DFT results

Compound; Space group; System; Theory; Remark; Result
Cu5Pt2; C2/c; (001) surface, thickness t = 17.0 Å; r²SCAN; -; work function φ 4.70 eV
TaHf2Ge2; P4/mbm; (100) surface, thickness t = 10.3 Å; SevenNet-0 (machine-learned potential); -; E_surf 2.18 J/m2
Zn7HgS8; P3m1; -; LC-ωPBE; -; "computed widest band gap in the vicinity of the Fermi level 7.263 eV; computed ε(lowest unoccupied) − ε(highest occupied) 7.263 eV"
Sn4CuAuCo2; P-3m1; -; PET-OMat-S (machine-learned potential); -; volume 19.0 Å³ per atom
InGa3Al2P6; C2; neutral In-on-Al antisite, 36-atom cell, from the pure elements; BEEF-vdW; doubtful: it includes the strain energy of another functional's geometry; defect formation enthalpy ΔHf 1.20 eV
delafossite AgInO2; R-3m; Ca substituting for Ag, 1 in 7; r²SCAN; -; substitutional energy -3.16 eV
SrCuGaN; P4/nmm; (100) surface, 7.5 Å film; GGA-PBEsol; doubtful; mean density of states in a window of roughly ±0.2 eV centred on EF 0.271 states/eV per atom
Cu4Sr2GeAs3; P-4m2; -; optB88-vdW; -; mean density of states in a window of roughly ±0.4 eV centred on EF 0.317 states/eV per atom